Calculated properties

zinc gallium tin nitride (ZnGa2SnN4) (I-4) by r2SCAN => average volume per atom 12.4 A^3/atom
ordered ZnS0.75Te0.25 (Amm2) by r2SCAN+D3(BJ)+SOC => average volume per atom 21.3 A^3/atom